Within GFN1-xTB (tight binding), InGa2P3 (space group Cmc2_1, No. 36) ((100) plane strained biaxially by +1.2%) is found to have a volume of 23.8 Å³/atom.